Calculated properties

When gaseous GaMe3(NMe3) (name: trimethyl(trimethylamine)gallium) is calculated with PBE0-D3(BJ)//ωB97X-D3(BJ) (remark: not checked against measurements), the vertical ionization energy is 8.46 eV and the adiabatic ionization energy is 7.52 eV.

When Ti(OMe)4 adsorbed on hydroxylated anatase TiO2(001), with 4.7 terminal OH per nm² (coverage 0.78 per nm², intact) is calculated with r2SCAN+rVV10 (remark: not checked against measurements; the real surface's reconstruction is left out; counts from the monomer, though the vapour can be largely dimers), the adsorption energy (negative if bound) is -2.34 eV.

When the reaction Si-C + NH3 → Si-NH2 + H-C of one molecule with one Si-C bond in amorphous SiBCN with 8 at.% H (Si28B24N54C8H10 model) (at one 1.88 Å bond picked as typical, with the attacked Si bonded to 3 N and 1 C, and the leaving C to 1 B and 3 Si at angles of 77°, 99° and 115° to the bond) is calculated with PBE0-D3(BJ) on r2SCAN+rVV10 geometries (remark: barely checked against measurements; the glass is a bond-switching model; other bonds change too; this glass's gap and easiest reactions may be those of defects; probably about 0.2 eV too low, to judge by coupled cluster on molecules; the highest of 2 saddles; the H passes by way of another atom; a higher saddle may lie on the way; the search may have missed a lower form; counted from a lower form of the glass), the transition-state energy (relative to the free gas and the empty glass) is 2.95 eV.

We ran r2SCAN+rVV10//rev-vdW-DF2 on the reaction Ni(acac)2* + H* → Ni(acac)* + Hacac* on Ni/Si-terminated NiSi(111) (Hacac: acetylacetone (enol), acac: acetylacetonate) (remark: the same calculation in rev-vdW-DF2 missed its lab check; an adsorbed state has a lower form, perhaps behind a barrier; only an estimate, as no saddle converged) and found that its activation barrier from the separately adsorbed reactants is 1.01 eV.

We ran LAK on r2SCAN geometries on an H atom (neighbours Zn at 1.63 Å (which has 3 O), Ga at 1.68 Å (4 O); nearest O at 2.49 and 2.50 Å) at an O vacancy holding two H (charge 0; as two H on metals; the missing O was bonded to 2 Ga and 1 Zn; nearest metals Ga at 1.9 Å, Zn at 2.1 Å, Ga at 2.5 Å, Ga at 3.1 Å and Zn at 3.4 Å) in glassy InGaZnO4 (remark: such values missed their lab check, which had only other elements; a learned potential made the glass) and found that its quadrupole coupling C_Q of ²H is 0.082 MHz and its field-gradient asymmetry η is 0.34.

We ran r2SCAN+rVV10//rev-vdW-DF2 on the elementary step *SiH → *H + *Si on Mo(321) (remark: not checked against measurements) and found that its reaction energy (each species adsorbed separately) is -0.74 eV.

We ran rev-vdW-DF2 on the reaction PF2* → PF* + F* on Ir(111) and found that its P-F distance in the transition state (breaking bond) is 2.11 Å, its magnitude of the transition state's imaginary frequency (rigid slab) is 246 cm-1, its net Bader charge on the adsorbate in the transition state is -0.16 e and its zero-point correction to the forward barrier is -0.04 eV.

We ran r2SCAN+rVV10 on the reaction O-H* + MoCl5 → O-MoCl4* + HCl on model native oxide of W: a-WO3, 4.1 OH nm⁻² (1.46 nm² cell) (remark: this method missed its lab check on barriers; a lower path may exist; one patch of a glass that a learned potential made) and found that its activation barrier (from the adsorbed state) is 1.23 eV and its transition-state energy (relative to the separated reactants) is -0.20 eV.

We ran DFT-PBEsol on interstitial B in zinc-blende SiGe (an ordered alloy, in the lowest form on its migration path) (remark: a rival form or path lies close; not checked against measurements) and found that its relaxation volume (charge +1, Fermi level at the valence band top) is 14.8 Å³ and its relaxation volume (charge +1, Fermi level at the conduction band bottom) is 11.7 Å³.

When the reaction Ru(CO)4* → Ru(CO)3* + CO* on Al-terminated RuAl(100) precovered with 3.7 C2H5 per nm² (1.07 nm² cell) is calculated with r2SCAN+rVV10//rev-vdW-DF2 (remark: the same calculation in rev-vdW-DF2 missed its lab check on clean surfaces' barriers; the layer rearranges into a higher form than its reference, and a lower one may exist), the energy of the transition state relative to the gas-phase reactant is -2.62 eV and the energy of the transition state less that on the clean surface, both relative to the gas is 0.52 eV.

When gaseous GaMe2(hfac) (name: (hexafluoroacetylacetonato)dimethylgallium) is calculated with binary-encounter-Bethe (BEB) theory on Hartree-Fock orbitals with an ωB97M-V threshold (remark: not checked against measurements), the electron-impact ionization rate coefficient (Maxwellian electrons, kT = 2 eV) is 2.3e-16 m³/s, the electron-impact ionization rate coefficient (Maxwellian electrons, kT = 3 eV) is 2.1e-15 m³/s, the electron-impact ionization rate coefficient (Maxwellian electrons, kT = 5 eV) is 1.7e-14 m³/s and the electron-impact ionization rate coefficient (Maxwellian electrons, kT = 10 eV) is 1.1e-13 m³/s.

We ran PBE0-D3(BJ)//ωB97X-D3(BJ) on the gas-phase dissociation LaCl2(NHMe) → LaCl2 + NHMe (remark: not checked against measurements) and found that its bond dissociation energy at 0 K is 3.79 eV.

We ran r2SCAN+rVV10 on the reaction N-H* + SiMe2(NMe2)2 → N-SiMe2(NMe2)* + HNMe2 (SiMe2(NMe2)2 = bis(dimethylamino)dimethylsilane) on AlN(0001) with 3/4 ML NH2 and 1/4 ML NH3 on the top-layer Al atoms (1.00 nm² cell) (remark: the polar slab has an unscreened field) and found that its Bader charge of the reacting Si atom at the transition state is 2.94 e.

We ran r2SCAN+rVV10 on a C atom (in C2H6N; bonded to 3 H and N; C-N 1.46 Å) of the adsorbed product of the step SiMe3(NMe2) → SiMe3* + NMe2* on O-precovered Ru(0001) (0.25 ML, hcp sites, 2×2) (coverage 0.99 per nm²) (remark: the product may have lower forms) and found that its shortest bond length C-H is 1.09 Å, its longest bond length C-H is 1.13 Å and its height above the adsorbate-free surface's top heavy atom is 1.3 Å.

When an adlayer of ZrCp on Si-terminated ZrSi2(021) (axes c < a < b) (1.53 nm² cell) is calculated with r2SCAN+rVV10//rev-vdW-DF2 (remark: not checked against measurements; at best metastable in rev-vdW-DF2; a forced packing, past saturation), the mean formation energy per adsorbate (6.6 per nm², against Zr(s), CH4(g) and H2(g)) is 5.57 eV.

We ran CCSD(T)//ωB97X-D3(BJ) on the gas-phase dissociation SnF2(OH) → SnF(OH) + F (remark: not checked against measurements) and found that its bond dissociation energy at 0 K is 2.68 eV.

When perovskite SrTiO3 with 5 Zr for Ti in 8 formula units (one quasi-random cell, stress-free, space group P1, pseudocubic axes a ≤ b ≤ c, single domain at 0 K and fixed strain) is calculated with DFT-PBEsol (remark: the same calculation in r2SCAN+rVV10 missed its lab check; the cell is polar, so this may be a frozen ferroelectric's response; omits the quantum motion that keeps real SrTiO3 non-polar), the lowest principal static permittivity is 44.0, the middle principal static permittivity is 53.0 and the highest principal static permittivity is 85.4.

We ran r2SCAN+rVV10//rev-vdW-DF2 on the reaction Al(N(CH3)3)* → Al* + N(CH3)3* on Al-terminated γ-TiAl(110) (remark: the same calculation in rev-vdW-DF2 missed its lab check; the energy of spin polarization is rev-vdW-DF2's; the slab's lower magnetic state isn't used) and found that its activation barrier from the adsorbed reactant is 1.07 eV.

We ran LAK on r2SCAN geometries on an O atom (bonded to 2 In and 1 Zn at 2.01 to 2.14 Å) in amorphous oxide with a metal composition of In:Ga:Zn = 3:1:2 (defect-free, quenched sample 7) (remark: such values missed their lab check; a learned potential made the glass; the sign means little, as η is near 1) and found that its quadrupole coupling C_Q of ¹⁷O is -2.98 MHz.

We ran LC-ωPBE-D3(BJ)/SMD//B3LYP-D4 on the splitting of Si(OH)F2-OSiH3 (model cluster for SiO2) at its Si–O bond by aqueous HF with two etchant molecules taking part (3 further explicit waters, etchant at 1 mol/L, its parts already together, associative path) (remark: this method missed its lab check; the change with temperature is unreliable) and found that its log10 of the Eyring rate per bond in s⁻¹ (80 °C, 1 mol/L of preassociated etchant) is 5.4.

When one impact of a neutral 36 eV Ar atom on graphite(0001) surface (incident along the normal, aimed at a point 0.1 Å from the middle of the widest gap between the top atoms, on a line that passes 1.32 Å from C at the top and 1.36 Å from C at the top, slab at 0 K, depths below the host's highest atom, negative above it) is calculated with r2SCAN molecular dynamics (remark: one trajectory, not a mean), the kinetic energy of the projectile (at 59.1 fs) is 2.40 eV, the kinetic energy of the projectile (at 76.5 fs) is 3.41 eV, the kinetic energy of the projectile (at 92.1 fs) is 3.91 eV and the kinetic energy of the projectile (at 107.7 fs) is 3.97 eV.

We ran PBE0-D3(BJ)//ωB97X-D3(BJ) on the gas-phase ion-pair formation e⁻ + BMe2(OH) → BMe2⁺ + OH⁻ + e⁻ (remark: not checked against measurements) and found that its thermochemical threshold energy at 0 K is 10.70 eV.

When the As-N pair (As(Si)–N(i)) in 4H-SiC (4H polytype, charge 0, on the Si site with 4 C at 1.89 to 1.90 Å, atom: N with 1 C at 1.42 Å and 3 Si at 1.65 to 2.02 Å, part of the defect) is calculated with r2SCAN ΔSCF (remark: such values missed their lab check), the core-level N 1s binding-energy shift (relative to N on C's site at charge +1) is -2.53 eV, the initial-state part of the N 1s shift (relative to N on C's site at charge +1) is -2.73 eV and the final-state (screening) part of the N 1s shift (relative to N on C's site at charge +1) is 0.20 eV.

We ran DFT-PBEsol on Ba-doped polar orthorhombic Hf0.5Zr0.5O2 (Pca2₁) with Ba on 3.12% of cation sites and charge-compensating vacancies on 1.56% of O sites ((001) film at -2% biaxial strain, one quasi-random Zr16Hf15BaO63 cell, single domain, axis 1 the long one and 3 along the polarization as counted from fluorite) (remark: not checked against measurements; functionals disagree widely) and found that its piezoelectric constant d33,f of a clamped film (along its normal) is -2.43 pm/V.

When an N atom (bonded to 2 H and N; one of 2 alike) of gaseous hydrazine (N2H4) (isolated molecule) is calculated with r2SCAN on r2SCAN+rVV10 geometries, the Bader charge of N (ground state) is -0.77 e and the Bader charge of N (with the core hole, counting its charge) is -0.96 e.

When Ta5P3 (Pnma) is calculated with RPBE//rev-vdW-DF2 (remark: not checked against measurements), the harmonic enthalpy of formation at 298 K (from solid Ta and black phosphorus) is -0.752 eV/atom.

We ran transition-state theory with Eckart tunneling on PW6B95-D3(BJ)//ωB97X-D3(BJ) on the ligand-exchange pathway from RuCl2(CO)3 + Si2H6 to RuHCl(CO)3 + SiH3SiH2Cl in the gas phase (remark: not checked against measurements; overstated, as the saddle lies below the reactants) and found that its log10 of the rate constant in cm³ molecule⁻¹ s⁻¹ (100 °C, high-pressure limit) is -9.5, its log10 of the rate constant in cm³ molecule⁻¹ s⁻¹ (200 °C, high-pressure limit) is -9.9, its log10 of the rate constant in cm³ molecule⁻¹ s⁻¹ (300 °C, high-pressure limit) is -10.7 and its log10 of the rate constant in cm³ molecule⁻¹ s⁻¹ (400 °C, high-pressure limit) is -11.3.

When the Co(acac)2/Al(CH3)3 thermal ALD process for CoAl on Al/Co-terminated CoAl(110) (doses: 10 Pa for 2 s then 100 Pa for 10 s, with 5 s purges, acac: acetylacetonate) is calculated with a mean-field microkinetic model on r2SCAN+rVV10//rev-vdW-DF2 (worse than guessing on published processes) (remark: this model missed its lab check; the model has no sink for the precursor's carbon, so any that stays limits growth; the precursor may be bound too weakly, as this method favours another spin; the slab's lower magnetic state isn't used; no growth of CoAl, with solid C favoured; that may be false, as this functional puts deposition too far uphill), the net Al growth per cycle (400 °C) is 0.00 atoms/nm² and the net Co growth per cycle (400 °C) is 0.00 atoms/nm².

We ran HSE06 ΔSCF on r2SCAN+rVV10 geometries on an O atom (bonded to H and C) of intact adsorbed CF3COOH on hydroxylated α-Al2O3(0001), with 15.3 bridging OH per nm² (coverage 0.73 per nm²) (remark: its lab check passed, but had no case like this; partly dissociated, with a bond stretched by over 18%) and found that its core-level O 1s binding energy (from the vacuum level of the adsorbate-free surface, calibrated to one measured line) is 537.10 eV and its core-level O 1s binding-energy shift (relative to the substrate's own line) is 2.94 eV.

When a bilayer of MoSSe (S-Mo-Se from the bottom) on WSe2 with its upper layer shifted 5/12 of the cell's long diagonal from AbA AbA stacking (sites lettered from the bottom, anions in capitals, strained to a common lattice, AbA BcB is at 1/3) is calculated with r2SCAN+rVV10 (remark: not checked against measurements), the energy relative to AbA BcB stacking is 10.04 meV per unit cell, the interlayer spacing between the facing atomic planes is 3.213 Å and the electrostatic potential step (vacuum above minus below) is 581.9 mV.

We ran transition-state theory on HSE06-D3(BJ)//r2SCAN+rVV10 on MoO2Cl2 adsorbed on a full inhibitor layer of acetylacetone (enol) (bound by Hacac + OH* → C5H7O2* + H2O; 3.3 per nm²), less one molecule per cell, on amorphous HfO2 with 6.7 OH per nm² (1.19 nm² cell) (remark: not checked against measurements; one patch of a glass that a learned potential made; with estimated vibrations) and found that its Arrhenius activation energy of molecular desorption (400 °C) is 1.36 eV, its log10 of the rate constant of molecular desorption in s⁻¹ (250 °C) is 4.8, its log10 of the rate constant of molecular desorption in s⁻¹ (400 °C) is 7.7 and its log10 of the rate constant of molecular desorption in s⁻¹ (550 °C) is 9.6.

We ran LAK + Landauer transport on interstitial H at the Σ3 (111)[1-10] STGB in CsCl-structured NiAl (7.04 solute atoms per nm²) (remark: the same calculation in r2SCAN missed its lab check on pure metals' clean boundaries; may not be converged) and found that its specific resistance added to the clean boundary's is 0.078 fΩ m², its specific resistance is 0.796 fΩ m², its mean electron reflection probability is 46.2 % and its Landauer conductance per area is 0.5801 ×10¹⁵ S/m².